We ran LDA on Sn3S4Se2 in P-3m1 (-0.75% biaxial strain in the (0001) plane) and found that its hole mass (harmonic mean over directions) is 0.565 m_e.

We ran PBE on Hg$_{2}$TeS in R$\bar{3}$m and found that its density of states at the Fermi level is 0.549 states/eV per atom.

We ran BLYP on CdHg$_{3}$Zn$_{2}$O$_{6}$ in P3m1 and found that its volume is 16.8 Å³/atom.

We ran PBE on Cs$_{2}$TaPAs in Immm (remark: doubtful) and found that its density of states within about 0.2 eV of the Fermi level is 1.144 states/eV per atom.

We ran HSEsol on In4PAs3 in Amm2 and found that its calculated smallest direct gap is 0.288 eV.

We ran rev-vdW-DF2 on SnSSe in P3m1 (P3m1 order with 20% unlike pairs) and found that its volume is 24.6 Å³/atom.

We ran PBEsol on TiRh$_{3}$Al$_{6}$ in Amm2 (at 5 GPa) and found that its calculated band gap is 0.00 eV.

We ran PET-OMat-S+D3(BJ) (machine-learned potential) on Zn$_{7}$S$_{4}$Se$_{3}$ in R3m (R3m order with 14% unlike pairs) and found that its energy relative to the R3m order with 29% unlike pairs is -0.308 meV/atom.